Simulation summary

Calculations on MgLaCu₂Ga₂ in P3̄m1 with MACE-MPA-0 (machine-learned potential) yield a bulk modulus of 63 GPa.

Calculations on Zr₆RuInSi in P6̄ with PET-MAD-S 1.6 (machine-learned potential) yield a bulk modulus of 98 GPa.

With PET-MAD-S 1.6 (machine-learned potential), we obtain for Au₃In₄Bi₃ in P3m1 a bulk modulus of 54 GPa.

Calculations on Sc₂LiAl₂ in P4/mbm with DFT (PBEsol) yield a bulk modulus of 61 GPa.